Calculated properties

crystal & space group & case & functional & remark & result \\
\hline
an intermediate of the gas-phase ligand exchange BBr3 + Al(N(CH3)2)3 → BBr2N(CH3)2 + Al(N(CH3)2)2Br & - & singlet, with both the old and the new bonds & ωB97X-D3(BJ) & - & Al-Br distance (bond that the reaction forms) 2.42 Å; Al-Br Mayer bond order (bond that the reaction forms) 0.68 \\
baddeleyite-type hafnium dioxide & - & Ca–Ti complex ($\mathrm{Ca_{Hf}}$–$\mathrm{Ti_{Hf}}$), energetically preferred configuration in each charge state & HSE06 & the pair may not be bound; the supercell may bias an open shell's anisotropy; not checked against measurements & lowest principal value of the elastic dipole (positive if it expands the crystal) (charge -3, Fermi level at the valence band top) 5.4 eV; middle principal value of the elastic dipole (positive if it expands the crystal) (charge -3, Fermi level at the valence band top) 8.0 eV; highest principal value of the elastic dipole (positive if it expands the crystal) (charge -3, Fermi level at the valence band top) 20.1 eV \\
atomic N on the Si-terminated NbSi2(10-12) surface & - & 1.0 N atoms/nm², most stable site & RPBE on rescaled rev-vdW-DF2 geometries & the same calculation in rev-vdW-DF2 missed its lab check on pure metals & adsorption energy (N taken from gaseous NH3 minus 3/2 H2, negative if exothermic) 0.01 eV \\
amorphous In-Ga oxide (In:Ga = 1:5) & - & O atom (bonded to 3 Ga; to 1 In and 3 Ga without the defect; 3.31 Å from the defect) at an O vacancy (charge +2; the missing O was bonded to 3 Ga; nearest metals Ga at 1.6 Å, Ga at 2.0 Å, Ga at 2.1 Å, In at 2.9 Å and Ga at 3.6 Å) & r²SCAN & not checked against measurements; a learned potential made the glass; without the cell's charged background, about 0.2 eV higher per unit of positive charge; with the core hole its sign may differ & initial-state O 1s binding-energy shift (relative to its element's mean in the defect-free film) 0.90 eV; initial-state O 1s binding-energy shift (relative to the same atom without the defect) 0.47 eV \\
silicon carbodiimide nitride & Aea2, #41 & Pt substitutional on C, Δμ_Pt = 0 eV, Δμ_C = 0 eV, relative to the elemental phases & r2SCAN with HSE06 band edges & the host itself is unstable; the chemical potentials are unsure; not converged with the cell's size; not checked against measurements & formation energy with Fermi level at valence band top (charge +2) 4.33 eV; formation energy with Fermi level at valence band top (charge 0) 4.68 eV; formation energy with Fermi level at valence band top (charge -1) 7.97 eV; formation energy with Fermi level at valence band top (charge -2) 11.97 eV; formation energy with Fermi level in mid gap 4.68 eV \\
gaseous CH2I & - & name: iodomethyl radical & binary-encounter-Bethe (BEB) theory on G0W0 levels//ωB97X-D3(BJ) & not checked against measurements & electron energy at the peak of the ionization cross section 59 eV \\
clean Co(0001) surface & - & C atom (bonded to H and 2 C, and to Co of the surface; C-C 1.43 to 1.44 Å, C-surface Co 2.36 Å; one of 2 alike) of intact adsorbed PhSH, surface concentration Γ = 1.19 nm⁻² & RPBE ΔSCF on r2SCAN+rVV10 geometries & not checked against measurements; at best metastable, as a reacted form is lower & core-level C 1s binding-energy shift (relative to C bonded to H and 2 C in gaseous PhSH, C-C 1.39 to 1.40 Å, after adding the adsorbate-free surface's work function) -0.59 eV \\
magnesium aluminum oxide spinel & - & Pd substitutional on Mg & DD-RSH-CAM & - & lowest stable charge -2 e \\
reaction Ti(N(CH3)2)2Cl2* → Ti(CH3NCH2)(N(CH3)2)Cl2* + H* on Al-terminated Al3Ti(110) precovered with 2.9 N(CH3)2 per nm² & - & cell cross-section 1.4 nm^2 & harmonic transition-state theory on RPBE//rev-vdW-DF2 & the program warned about an electronic state; the layer rearranges into a higher form than its reference, and a lower one may exist; may be too fast, as any rise to the separated fragments isn't counted & log10 of the reaction probability per collision from the gas (300 °C, if the layer doesn't block it) -39.9 \\
gaseous Co(CO)2(NO)(CNMe) & - & name: dicarbonyl(methyl isocyanide)(nitrosyl)cobalt & binary-encounter-Bethe (BEB) theory on G0W0 levels//ωB97X-D3(BJ) & not checked against measurements; spin-contaminated & total electron-impact ionization cross section at 50 eV 17.7 Å²; total electron-impact ionization cross section at 70 eV 19.7 Å²; total electron-impact ionization cross section at 100 eV 20.1 Å²; total electron-impact ionization cross section at 200 eV 17.5 Å²; total electron-impact ionization cross section at 500 eV 11.2 Å²; total electron-impact ionization cross section at 1000 eV 7.04 Å² \\
amorphous In-Ga-Zn-O (In:Ga:Zn = 2:1:3) & - & O atom (bonded to 2 In, 1 Ga and 1 Zn; 3.85 Å from the defect) at an O vacancy (charge +2; the missing O was bonded to 2 Ga and 1 Zn; nearest metals Ga at 1.4 Å, Zn at 2.2 Å, Ga at 2.5 Å, Zn at 2.7 Å and Zn at 2.8 Å) & r²SCAN & such values missed their lab check; a learned potential made the glass; includes a lasting rearrangement of the glass & quadrupole coupling C_Q of ¹⁷O -2.68 MHz; field-gradient asymmetry η 0.81 \\
hydroxylated α-Al$_{2}$O$_{3}$(0001) with 15.3 bridging OH per nm² & - & reaction OH* + H2O2 → OOH* + H2O (surface group's replacement), slab area 1.37 nm² per cell & rev-vdW-DF2//r2SCAN+rVV10 & not checked against measurements & adsorption energy before reaction (negative if bound) -0.77 eV; reaction energy (from the separated reactants to the separated products, at the best site found) -0.36 eV \\
reaction ZrI$_{4}$* + AlH$_{2}$* → AlH$_{2}$I* + ZrI$_{3}$* on Al-terminated D023-ZrAl$_{3}$(110) & - & - & RPBE//rev-vdW-DF2 & this method puts whole depositions too far uphill & reaction energy (each species adsorbed separately) -0.19 eV \\
amorphous In-Ga-Zn-O (In:Ga:Zn = 1:2:1) & - & O atom (neighbours Ga at 1.81 Å (which has 4 O), Ga at 1.86 Å (4 O)), undefected host, quenched structure no. 8, broadening width 1 eV, energies corrected to reproduce the experimental peak in ZnO & r2SCAN with a full core hole & not checked against measurements; a learned potential made the glass & peak cross-section of the O K-edge absorption (1st of 4 peaks) 0.91 Mb; peak cross-section of the O K-edge absorption (2nd of 4 peaks) 0.82 Mb; peak cross-section of the O K-edge absorption (3rd of 4 peaks) 0.81 Mb; peak cross-section of the O K-edge absorption (4th of 4 peaks) 0.41 Mb \\
isolated Mn adatom on Ag(111) under 3% biaxial tensile strain & - & - & GGA-PBEsol & not checked against measurements & hopping diffusion barrier in the easiest direction 0.052 eV \\
reaction 2 MoCl5(g) + 5/2 N2H4(g) → Mo2N(s) + 2 N2(g) + 10 HCl(g) & - & - & optB88-vdW//rev-vdW-DF2 & this method missed its lab check, putting depositions too far uphill & electronic reaction energy 0.08 eV; reaction free energy with each gas at 1 bar (200 °C) -5.74 eV; reaction free energy with each gas at 1 bar (300 °C) -6.71 eV; reaction free energy with each gas at 1 bar (400 °C) -7.68 eV \\
initially bare α-MoO3(010), after replacing 0.8 O per nm² by S & - & reaction O(surface) + H2S(g) → S(surface) + H2O(g), 1.29 nm² cell & r2SCAN+rVV10 & not checked against measurements; the slab may be too thin & mean reaction energy (from zero up to this coverage) -0.11 eV \\
amorphous In-Ga-Zn-O (In:Ga:Zn = 2:3:1) & - & O atom (of a hydroxyl; neighbours In at 2.19 Å (which has 6 O), In at 2.20 Å (6 O), In at 2.32 Å (5 O); H at 1.005 Å; 1.01 Å from the defect) at interstitial H (charge +1; as a hydroxyl; nearest metals Ga at 2.6 Å, Zn at 2.6 Å, In at 2.7 Å, In at 2.7 Å and In at 2.7 Å), broadened by 1 eV, energy scale aligned to the experimental peak of ZnO & LAK with a full core hole on r2SCAN geometries & such values missed their lab check; a learned potential made the glass; the structure isn't a minimum in HSE06; includes a lasting rearrangement of the glass & onset of the O K-edge absorption (where the cross-section reaches 0.25 Mb) 533.28 eV; centroid of the O K-edge absorption (over 528 to 548 eV) 539.48 eV; peak energy of the O K-edge absorption (1st of 3 peaks) 534.4 eV; peak energy of the O K-edge absorption (2nd of 3 peaks) 539.3 eV; peak energy of the O K-edge absorption (3rd of 3 peaks) 545.2 eV \\
amorphous In-Ga-O with In:Ga = 2:1 & - & In atom (bonded to 6 O at 2.10 to 2.26 Å), pristine structure from quench run 4 & HSE06 on r2SCAN geometries & such values missed their lab check, which had only other elements; a learned potential made the glass & quadrupole coupling C_Q of ¹¹⁵In -168 MHz \\
monoclinic (P21/c) ZrO2 with Tb on 12.5% of the cation sites and compensating vacancies on 3.12% of the O sites & - & stress-free, one quasi-random Zr28Tb4O62 cell & r2SCAN+rVV10 & not checked against measurements & shortest edge of the pseudocubic cell 5.181 Å; middle edge of the pseudocubic cell 5.245 Å; longest edge of the pseudocubic cell 5.332 Å \\
In$_{2}$O$_{3}$ in the amorphous state & - & In atom (bonded to 5 O at 2.03 to 2.42 Å), pristine structure from quench run 6 & HSE06 on r2SCAN geometries & such values missed their lab check, which had only other elements; a learned potential made the glass & quadrupole coupling C_Q of ¹¹⁵In 142 MHz \\
amorphous In-Zn-O with In:Zn = 2:1 & - & O atom (bonded to 1 In and 3 Zn; 3.58 Å from the defect) at an O vacancy holding one H (charge +1; as H on metal; the missing O was bonded to 4 In and 1 Zn; nearest metals Zn at 2.1 Å, In at 2.3 Å, In at 2.3 Å, In at 2.5 Å and In at 2.7 Å) & HSE06 on r2SCAN geometries & such values missed their lab check; a learned potential made the glass; the sign means little, as η is near 1 & quadrupole coupling C_Q of ¹⁷O 2.60 MHz \\
the reaction Ru(CO)5* → Ru(CO)4* + CO* on Ru(0001) & - & - & harmonic transition-state theory on RPBE//rev-vdW-DF2 & a ligand is bound by another atom than usual; it probably has a faster way to split & log10 of the forward rate constant in s⁻¹ (200 °C) 13.0; log10 of the forward rate constant in s⁻¹ (300 °C) 13.1; log10 of the forward rate constant in s⁻¹ (400 °C) 13.1; log10 of the backward rate constant in s⁻¹ (300 °C, per site at unit coverages) 8.6 \\
amorphous In-Ga-Zn oxide (In:Ga:Zn = 1:1:4) & - & Zn atom (neighbours O at 1.93, 1.95, 1.96 and 2.04 Å; nearest metal Zn at 2.82 Å; 4.26 Å from the defect) at an O vacancy (charge +1; the missing O was bonded to 4 Zn; nearest metals Zn at 1.8 Å, Zn at 2.1 Å, Zn at 3.1 Å, Zn at 3.2 Å and In at 3.4 Å) & HSE06 on r2SCAN geometries & not checked against measurements; a learned potential made the glass; it may ionize in a larger cell; the isotropic part lacks core polarization; this form is never the stable one in HSE06 & isotropic ⁶⁷Zn hyperfine coupling 7.6 MHz; principal ⁶⁷Zn hyperfine value (smallest in size) 7.2 MHz; principal ⁶⁷Zn hyperfine value (middle in size) 7.5 MHz; principal ⁶⁷Zn hyperfine value (largest in size) 8.2 MHz \\
ZnInGaO4 & R3m & P on In's site, ordered model, charge +2, no free-carrier scattering, 1e20 defects/cm³, 300 K, relaxation-time approximation & r2SCAN + T-matrix and Boltzmann transport & this method missed its lab check on dopants that give free carriers; the defect's scattering is probably a little low; the real, disordered material conducts heat much less well & phonon mean free path (below which 50% of the heat is carried) 220 nm \\
Mg-doped AlSb (F-43m, 2.7×10²⁰ cm⁻³, 1.56% of Al sites substituted) & - & neutral dopants in a periodic supercell, lattice constants fixed at the undoped r2SCAN+rVV10 values, without SOC & TASK on r2SCAN geometries & not checked against measurements & Fermi level below the valence band edge 0.108 eV; Fermi level below the conduction band edge 2.167 eV \\
•N≡Ga3 dangling bond with an added H, near the interface of HfO$_{2}$ on GaN(0001) & - & at a depth of 1.3 Å in GaN, measured from interface 2 between its N face (000-1) and HfO$_{2}$ & HSE06 & one site in one model; the defect moves or rebonds away from this site; a lower structure may be missing; not checked against measurements & binding energy (positive if bound) relative to interstitial H 5.1 Å into the GaN (Fermi level at the VBM of GaN) -0.41 eV \\
6-layer MoS$_{2}$ film with layer sequence AbA CaC AbA BcB CaC AbA & - & bottom-up stacking notation, uppercase anions & LDA & not checked against measurements; the LDA lacks long-range dispersion & interlayer binding energy (per interface) 12.56 meV/Å² \\
DB_As (back bonds to two Ga) near the interface between Al$_{2}$O$_{3}$ and (001)-oriented GaAs with As termination & - & 0.7 Å into the GaAs from interface 1, the upper As-terminated (001) face of GaAs against Al2O3, total charge 0, reaction: among the atoms of As-H + H2O, a step that breaks As-H and O-H and forms As-As, Al-O and H-H & r²SCAN & one path at one site in one model; not checked against measurements & energy of the initial state relative to the neutral passivated site alone and H2O in the gas -0.45 eV; energy of the final state relative to the neutral passivated site alone and H2O in the gas -1.11 eV \\
gaseous Ir(SiH2Cl)Cl4 & - & - & ωB97X-D3(BJ) & a species has a lower, rearranged form & dipole moment 1.52 D \\
C substituting for O near the a-HfO$_{2}$/a-InGaZn$_{4}$O$_{7}$ interface & - & distance from interface 1 into the amorphous HfO$_{2}$: 0.2 Å & HISS & one site in one model; a metastable level in HSE06; includes a wider rearrangement of the stack; the same calculation in HSE06 missed its lab check & transition level above valence band of amorphous InGaZn4O7 (+3/+2) 3.14 eV; transition level above valence band of amorphous InGaZn4O7 (+1/0) 3.32 eV \\
bare W(110) & - & band of the C-H stretch of CH bonded to two C and W (the highest in wavenumber of 3 such; 2 modes per cell) at the reacting site after the step aniline → NHPh* + H* (aniline dissociates at a bond to H), 1.1 nm² cell & rev-vdW-DF2 & not checked against measurements; the product may have lower forms & infrared intensity (per cell, field normal to the surface) 0.7 km/mol \\